Al(CH3) adsorbed on Al-terminated NiAl(100) by rev-vdW-DF2 => shortest Al-Al bond length at the adsorbate/surface interface 2.69 angstrom, adsorbate Al–C bond length 1.98 angstrom, adsorbate C–H bond length 1.10 angstrom
adsorbed Al(CH3)ClF on the Al-terminated ZrAl3(110) slab in the D0₂₃ structure by rev-vdW-DF2 => shortest Al-Al bond length at the adsorbate/surface interface 2.90 angstrom, shortest Al-Zr distance (adsorbate Al, surface Zr) 2.93 angstrom, shortest Cl-Al distance (adsorbate Cl, surface Al) 2.35 angstrom, shortest F-Al distance (adsorbate F, surface Al) 1.87 angstrom, adsorbate Al–C bond length 1.97 angstrom, adsorbate C–H bond length 1.10 angstrom